Simulation summary

the aqueous cleavage of the Hf-N bond of Hf(OH)3-NH2 (a cluster model of the oxidised surface of a nitride of Hf) by HF with H3O⁺ (3 further explicit waters, etchant at 1 mol/L, its parts already together, a path on which the metal first binds the new group) was studied in ωB97M-V/SMD//B3LYP-D4 (remark: this method missed its lab check; the change with temperature is unreliable; the metal has fewer neighbors than in many solids, so may react far more easily than its film; the metal may hold too few waters; ωB97M-V's barriers on metals are below measured ones), where its Gibbs energy barrier at 80 °C (largest rise from the reactants or any minimum reached first) equals 57.3 kJ/mol and its log10 of the Eyring rate per bond in s⁻¹ (80 °C, 1 mol/L of preassociated etchant) equals 4.4.
Within ωB97M-V/SMD//B3LYP-D4, the cleavage of the Ge-H bond in GeH(GeH3)F-H (Ge cluster model) by aqueous OH⁻ (associative attack at 1 molar etchant, with 3 more water molecules included explicitly) (remark: this method missed its lab check; the change with temperature is unreliable; rough, as its top isn't a saddle; ωB97M-V's barriers for Ge and SiGe are far above those from measured etch rates) is found to have a Gibbs energy barrier at 80 °C (largest rise from the reactants or any minimum reached first) of 105.2 kJ/mol and a log10 of the Eyring rate per bond in s⁻¹ (80 °C, 1 mol/L of etchant) of -2.7.
the aqueous cleavage of the Hf-O bond of Hf(OH)3-OY(OH)2(H2O) (a cluster model of doped or mixed HfO2) by water (+3 explicit H2O, pure H2O, hydrolysis) was studied in ωB97M-V/SMD//B3LYP-D4 (remark: this method missed its lab check; the change with temperature is unreliable; the metal has fewer neighbors than in many solids, so may react far more easily than its film; the metal may hold too few waters; ωB97M-V's barriers on metals are below measured ones; forms with a further bridge, which can be much lower, were left out), where its Gibbs energy barrier at 80 °C (largest rise from the reactants or any minimum reached first) equals 63.4 kJ/mol, its log10 of the Eyring rate per bond in s⁻¹ (80 °C, in pure water) equals 3.5, its Gibbs energy barrier at 160 °C (largest rise from the reactants or any minimum reached first) equals 66.3 kJ/mol and its log10 of the Eyring rate per bond in s⁻¹ (160 °C, in pure water) equals 5.0.
Within ωB97M-V/SMD//B3LYP-D4, the oxidation of the Ge–Si bond in Ge(SiH3)(OH)2-SiH3 (a cluster model of SiGe) by aqueous H2O2 in the presence of H3O⁺ (3 more explicit waters, c(etchant) = 1 mol/L, etchant preassembled, oxidation in multiple steps) (remark: this method missed its lab check; the change with temperature is unreliable; ωB97M-V's barriers for Ge and SiGe are far above those from measured etch rates) is found to have a Gibbs energy barrier at 80 °C (largest rise from the reactants or any minimum reached first) of 93.6 kJ/mol and a log10 of the Eyring rate per bond in s⁻¹ (80 °C, 1 mol/L of preassociated etchant) of -1.0.
Ge–H bond rupture by F⁻(aq) in the Ge model cluster GeH(GeH3)2–H (2 additional explicit water molecules, 1 M etchant, direct pathway without adduct formation) was studied in ωB97M-V/SMD//B3LYP-D4 (remark: this method missed its lab check; the change with temperature is unreliable; ωB97M-V's barriers for Ge and SiGe are far above those from measured etch rates), where its Gibbs energy barrier at 80 °C (largest rise from the reactants or any minimum reached first) equals 174.3 kJ/mol and its log10 of the Eyring rate per bond in s⁻¹ (80 °C, 1 mol/L of etchant) equals -12.9.
Within ωB97M-V/SMD//B3LYP-D4, the aqueous etch step in which H2O, aided by ethylenediamine (en), breaks the Si-O bond of the SiO2 model cluster Si(OH)2F-OSiH3 (associative attack at 1 molar etchant, with 3 more water molecules included explicitly) (remark: this method missed its lab check; the change with temperature is unreliable) is found to have a Gibbs energy barrier at 80 °C (largest rise from the reactants or any minimum reached first) of 46.0 kJ/mol and a log10 of the Eyring rate per bond in s⁻¹ (80 °C, 1 mol/L of etchant) of 6.1.
Within ωB97M-V/SMD//B3LYP-D4, Ge-O bond breaking by H3PO4(aq) in a cluster model of germanium (Ge(GeH3)3-OH) (associative attack at 1 molar etchant, with 3 more water molecules included explicitly) (remark: this method missed its lab check; the change with temperature is unreliable; rough, as its top isn't a saddle) is found to have a Gibbs energy barrier at 80 °C (largest rise from the reactants or any minimum reached first) of 60.0 kJ/mol, a log10 of the Eyring rate per bond in s⁻¹ (80 °C, 1 mol/L of etchant) of 4.0, a Gibbs energy barrier at 160 °C (largest rise from the reactants or any minimum reached first) of 75.8 kJ/mol and a log10 of the Eyring rate per bond in s⁻¹ (160 °C, 1 mol/L of etchant) of 3.8.
the aqueous cleavage of the Hf-O bond of Hf(OH)3-OSi(OH)3 (a cluster model of a silicate of Hf) by acid hydrolysis with H3O⁺ (3 further explicit waters, etchant at 1 mol/L, hydrolysis) was studied in ωB97M-V/SMD//B3LYP-D4 (remark: this method missed its lab check; the change with temperature is unreliable; the metal has fewer neighbors than in many solids, so may react far more easily than its film; the metal may hold too few waters; ωB97M-V's barriers on metals are below measured ones; forms with a further bridge, which can be much lower, were left out), where its Gibbs energy barrier at 80 °C (largest rise from the reactants or any minimum reached first) equals 68.0 kJ/mol, its log10 of the Eyring rate per bond in s⁻¹ (80 °C, 1 mol/L of etchant) equals 2.8, its Gibbs energy barrier at 160 °C (largest rise from the reactants or any minimum reached first) equals 70.6 kJ/mol and its log10 of the Eyring rate per bond in s⁻¹ (160 °C, 1 mol/L of etchant) equals 4.4.
the aqueous cleavage of the Sb-O bond of Sb(OH)2-OSb(OH)2 (a cluster model of the native oxide of a III-V compound of Sb) by OH⁻ (associative attack at 1 molar etchant, with 3 more water molecules included explicitly) was studied in ωB97M-V/SMD//B3LYP-D4 (remark: this method missed its lab check; the change with temperature is unreliable), where its Gibbs energy barrier at 80 °C (largest rise from the reactants or any minimum reached first) equals 37.4 kJ/mol and its log10 of the Eyring rate per bond in s⁻¹ (80 °C, 1 mol/L of etchant) equals 7.3.
the Ge wet-etch step modeled by Ge-Ge cleavage of the GeH(GeH3)(OH)-GeH3 cluster with F⁻(aq) (3 additional explicit water molecules, 1 M etchant, direct pathway without adduct formation) was studied in ωB97M-V/SMD//B3LYP-D4 (remark: this method missed its lab check; the change with temperature is unreliable; ωB97M-V's barriers for Ge and SiGe are far above those from measured etch rates), where its Gibbs energy barrier at 80 °C (largest rise from the reactants or any minimum reached first) equals 136.1 kJ/mol and its log10 of the Eyring rate per bond in s⁻¹ (80 °C, 1 mol/L of etchant) equals -7.3.
the aqueous cleavage of the Ge-Si bond of Ge(SiH3)(OH)2-SiH3 (a cluster model of SiGe) by F⁻ (no further explicit waters, etchant at 1 mol/L, associative path) was studied in ωB97M-V/SMD//B3LYP-D4 (remark: this method missed its lab check; the change with temperature is unreliable; with so few waters the separated reactants lie too high, so the etchant seems too reactive; ωB97M-V's barriers for Ge and SiGe are far above those from measured etch rates), where its Gibbs energy barrier at 80 °C (largest rise from the reactants or any minimum reached first) equals 82.6 kJ/mol and its log10 of the Eyring rate per bond in s⁻¹ (80 °C, 1 mol/L of etchant) equals 0.6.
Within ωB97M-V/SMD//B3LYP-D4, acidic In–O hydrolysis (cluster: In(OH)2(H2O)-OIn(OH)2(H2O), model for: In2O3, etchant: aq. H3O⁺) (3 additional explicit water molecules, 1 M etchant, hydrolysis) (remark: this method missed its lab check; the change with temperature is unreliable; the metal has fewer neighbors than in many solids, so may react far more easily than its film; the metal may hold too few waters; ωB97M-V's barriers on metals are below measured ones; forms with a further bridge, which can be much lower, were left out) is found to have a Gibbs energy barrier at 80 °C (largest rise from the reactants or any minimum reached first) of 52.8 kJ/mol, a log10 of the Eyring rate per bond in s⁻¹ (80 °C, 1 mol/L of etchant) of 5.1, a Gibbs energy barrier at 160 °C (largest rise from the reactants or any minimum reached first) of 54.4 kJ/mol and a log10 of the Eyring rate per bond in s⁻¹ (160 °C, 1 mol/L of etchant) of 6.4.
H3O⁺-mediated hydrolysis of the Si–C bond of the SiC or SiCO model cluster Si(OH)3-C(SiH3)3 in water (associative attack at 1 molar etchant, with 3 more water molecules included explicitly) was studied in ωB97M-V/SMD//B3LYP-D4 (remark: this method missed its lab check; the change with temperature is unreliable; probably too high, as the hydronium must stay beside the bond), where its Gibbs energy barrier at 80 °C (largest rise from the reactants or any minimum reached first) equals 188.4 kJ/mol, its log10 of the Eyring rate per bond in s⁻¹ (80 °C, 1 mol/L of etchant) equals -15.0, its Gibbs energy barrier at 160 °C (largest rise from the reactants or any minimum reached first) equals 205.8 kJ/mol and its log10 of the Eyring rate per bond in s⁻¹ (160 °C, 1 mol/L of etchant) equals -11.9.
Within ωB97M-V/SMD//B3LYP-D4, the aqueous cleavage of the Ge-O bond of Ge(GeH3)3-OGeH3 (a cluster model of germanium's native oxide) by water (+3 explicit H2O, pure H2O, direct, no adduct) (remark: this method missed its lab check; the change with temperature is unreliable) is found to have a Gibbs energy barrier at 80 °C (largest rise from the reactants or any minimum reached first) of 110.2 kJ/mol, a log10 of the Eyring rate per bond in s⁻¹ (80 °C, in pure water) of -3.4, a Gibbs energy barrier at 160 °C (largest rise from the reactants or any minimum reached first) of 124.4 kJ/mol and a log10 of the Eyring rate per bond in s⁻¹ (160 °C, in pure water) of -2.0.
the aqueous cleavage of the B-N bond of B(NH2)(OH)-NHB(NH2)2 (a cluster model of boron nitride) by OH⁻ (3 further explicit waters, etchant at 1 mol/L, associative path) was studied in ωB97M-V/SMD//B3LYP-D4 (remark: this method missed its lab check; the change with temperature is unreliable), where its Gibbs energy barrier at 80 °C (largest rise from the reactants or any minimum reached first) equals 94.4 kJ/mol and its log10 of the Eyring rate per bond in s⁻¹ (80 °C, 1 mol/L of etchant) equals -1.1.
Within ωB97M-V/SMD//B3LYP-D4, the aqueous oxidation of the Si-Si bond of Si(SiH3)(NH2)(OH)-SiH3 (a cluster model of silicon with nitrogen) by H2O2 (multistep oxidation in 1 M etchant with 3 extra explicit solvent waters) (remark: this method missed its lab check; the change with temperature is unreliable) is found to have a Gibbs energy barrier at 80 °C (largest rise from the reactants or any minimum reached first) of 81.5 kJ/mol and a log10 of the Eyring rate per bond in s⁻¹ (80 °C, 1 mol/L of etchant) of 0.8.
B–O hydrolysis assisted by H3PO4(aq) in borosilicate glass modeled as the B(OH)F–OSi(OH)3 cluster (associative attack at 1 molar etchant, with 3 more water molecules included explicitly) was studied in ωB97M-V/SMD//B3LYP-D4 (remark: this method missed its lab check; the change with temperature is unreliable), where its Gibbs energy barrier at 80 °C (largest rise from the reactants or any minimum reached first, even off the path) equals 61.8 kJ/mol, its log10 of the Eyring rate per bond in s⁻¹ (80 °C, 1 mol/L of etchant) equals 3.7, its Gibbs energy barrier at 160 °C (largest rise from the reactants or any minimum reached first, even off the path) equals 81.0 kJ/mol and its log10 of the Eyring rate per bond in s⁻¹ (160 °C, 1 mol/L of etchant) equals 3.2.
Within ωB97M-V/SMD//B3LYP-D4, HF attack on a Si(OSiH3)F2-OSiH3 cluster representing SiO2 with Si–O bond rupture in aqueous medium (no further explicit waters, etchant at 1 mol/L, associative path) (remark: this method missed its lab check; the change with temperature is unreliable) is found to have a Gibbs energy barrier at 80 °C (largest rise from the reactants or any minimum reached first) of 114.9 kJ/mol and a log10 of the Eyring rate per bond in s⁻¹ (80 °C, 1 mol/L of etchant) of -4.1.
Within ωB97M-V/SMD//B3LYP-D4, the aqueous cleavage of the Si-H bond of Si(GeH3)(SiH3)2-H (a cluster model of SiGe) by OH⁻ (3 further explicit waters, etchant at 1 mol/L, associative path) (remark: this method missed its lab check; the change with temperature is unreliable) is found to have a Gibbs energy barrier at 80 °C (largest rise from the reactants or any minimum reached first) of 88.2 kJ/mol and a log10 of the Eyring rate per bond in s⁻¹ (80 °C, 1 mol/L of etchant) of -0.2.
the aqueous cleavage of the Si-O bond of SiF3-OSO2OH (a cluster model of SiO2 in sulfuric acid) by water (helped by H3PO4) (associative attack at 1 molar etchant, with 3 more water molecules included explicitly) was studied in ωB97M-V/SMD//B3LYP-D4 (remark: this method missed its lab check; the change with temperature is unreliable; a lower path may exist), where its Gibbs energy barrier at 80 °C (largest rise from the reactants or any minimum reached first, even off the path) equals 29.1 kJ/mol, its log10 of the Eyring rate per bond in s⁻¹ (80 °C, 1 mol/L of etchant) equals 8.6, its Gibbs energy barrier at 160 °C (largest rise from the reactants or any minimum reached first, even off the path) equals 28.1 kJ/mol and its log10 of the Eyring rate per bond in s⁻¹ (160 °C, 1 mol/L of etchant) equals 9.6.
the aqueous cleavage of the Ge-F bond of [GeF5-F]²⁻ by water (helped by HF) (3 more waters included explicitly, 1 mol dm⁻³ etchant, proceeds dissociatively) was studied in ωB97M-V/SMD//B3LYP-D4 (remark: this method missed its lab check; the change with temperature is unreliable; continuum solvation is poor at so high a charge), where its Gibbs energy barrier at 80 °C (largest rise from the reactants or any minimum reached first) equals 92.2 kJ/mol and its log10 of the Eyring rate per bond in s⁻¹ (80 °C, 1 mol/L of etchant) equals -0.8.
Within ωB97M-V/SMD//B3LYP-D4, the aqueous cleavage of the Zn-O bond of Zn(OH)(H2O)2-OZn(OH)(H2O)2 (a cluster model of an oxide of In, Ga, Zn or Sn, such as IGZO or ITO) by HF with H3O⁺ (3 more waters included explicitly, 1 mol dm⁻³ etchant with its components already associated, metal first takes up the new ligand) (remark: this method missed its lab check; the change with temperature is unreliable; the metal has fewer neighbors than in many solids, so may react far more easily than its film; the metal may hold too few waters; ωB97M-V's barriers on metals are below measured ones; forms with a further bridge, which can be much lower, were left out) is found to have a Gibbs energy barrier at 80 °C (largest rise from the reactants or any minimum reached first) of 27.3 kJ/mol and a log10 of the Eyring rate per bond in s⁻¹ (80 °C, 1 mol/L of preassociated etchant) of 8.8.
Within ωB97M-V/SMD//B3LYP-D4, Si-Si bond oxidation by H2SO5 in water (silicon cluster model Si(SiH3)F2-SiH3) (3 more explicit waters, c(etchant) = 1 mol/L, etchant preassembled, oxidation in multiple steps) (remark: this method missed its lab check; the change with temperature is unreliable) is found to have a Gibbs energy barrier at 80 °C (largest rise from the reactants or any minimum reached first) of 87.4 kJ/mol, a log10 of the Eyring rate per bond in s⁻¹ (80 °C, 1 mol/L of preassociated etchant) of -0.1, a Gibbs energy barrier at 130 °C (largest rise from the reactants or any minimum reached first) of 97.5 kJ/mol and a log10 of the Eyring rate per bond in s⁻¹ (130 °C, 1 mol/L of preassociated etchant) of 0.3.
the cleavage of the Si–Si bond in the Si cluster model SiH2F-SiH3 by aqueous OH⁻ (associative attack at 1 molar etchant, with 3 more water molecules included explicitly) was studied in ωB97M-V/SMD//B3LYP-D4 (remark: this method missed its lab check; the change with temperature is unreliable; rough, as its top isn't a saddle), where its Gibbs energy barrier at 80 °C (largest rise from the reactants or any minimum reached first) equals 45.0 kJ/mol and its log10 of the Eyring rate per bond in s⁻¹ (80 °C, 1 mol/L of etchant) equals 6.2.